Simulation summary

amorphous In-Ga-Zn oxide (In:Ga:Zn = 1:4:1), Ga atom (bonded to 5 O at 1.88 to 2.09 Å), defect-free, quenched sample 7 / r2SCAN with semicore states (remark: such values missed their lab check; a learned potential made the glass) / ⁷¹Ga quadrupole coupling constant (C_Q): -25.9 MHz